Calculated properties

Ni3Pt2Fe2 in I4/mmm, no. 139 by DFT-PBEsol -> lowest zone-centre optic mode frequency (negative when imaginary) 51.80 cm⁻¹
W2GeSi3 in Immm, no. 71 by SevenNet-l3i5 (machine-learned potential) -> lowest zone-centre optic mode frequency (negative when imaginary) 65.39 cm⁻¹
TiBi4 in C2/c by PET-MAD-S 1.6 (machine-learned potential) -> lowest zone-centre optic mode frequency (negative when imaginary) 30.02 cm⁻¹
SnHf2S4Se2 in Cm, no. 8 by PET-MAD-S 1.6+D3(BJ) (machine-learned potential) -> lowest zone-centre optic mode frequency (negative when imaginary) 45.85 cm⁻¹
Sn2Ir2Zn in P-3m1, no. 164 by PET-MAD-S 1.6 (machine-learned potential) -> lowest zone-centre optic mode frequency (negative when imaginary) 76.33 cm⁻¹
Al3Ti2 in P4/m, no. 83 by EAM (force field) -> lowest zone-centre optic mode frequency (negative when imaginary) 188.6 cm⁻¹
InCuBa3 in C2/m, no. 12 by DFT-PBEsol -> lowest zone-centre optic mode frequency (negative when imaginary) 27.09 cm⁻¹
Zr2Nb2Pd in I4/mmm by DFT-PBEsol -> lowest zone-centre optic mode frequency (negative when imaginary) 87.18 cm⁻¹
Au6Pd5Cr in Immm, no. 71 by DFT-PBEsol (remark: not the ground state) -> lowest zone-centre optic mode frequency (negative when imaginary) 72.37 cm⁻¹
Pd2YMg in P4/mmm, no. 123 by PET-OMat-S (machine-learned potential) -> lowest zone-centre optic mode frequency (negative when imaginary) 92.15 cm⁻¹
Cu4Mg2Ca in I4/mmm, no. 139 by PET-OMat-S (machine-learned potential) -> lowest zone-centre optic mode frequency (negative when imaginary) -35.92 cm⁻¹
Pt4Zn3Ga in I4/mmm by DFT-PBEsol -> lowest zone-centre optic mode frequency (negative when imaginary) 66.42 cm⁻¹
NiRh4 in R-3m, no. 166 by MACE-MPA-0 (machine-learned potential) -> lowest zone-centre optic mode frequency (negative when imaginary) 80.44 cm⁻¹
PtTa8 in Fmmm, no. 69 by EAM (force field) -> lowest zone-centre optic mode frequency (negative when imaginary) 59.96 cm⁻¹
In3AgAu6 in P21/m, no. 11 by PET-OMAD-S (machine-learned potential) -> lowest zone-centre optic mode frequency (negative when imaginary) 26.40 cm⁻¹
Sn6Cu2Au3Co in C2/m, no. 12 by DFT-PBEsol -> lowest zone-centre optic mode frequency (negative when imaginary) 37.37 cm⁻¹